Computed values

- WO3 in P2_1/c, #14, Br at the O position (BrO), 4e site, 2-fold W coordination, ⟨d⟩ = 1.97 Å: hybrid DFT (HSE06) (remark: this charge state isn't settled) shortest Br–W separation, defect charge +1 2.47 Å, Δr(Br) from the lattice site, q = +1 0.77 Å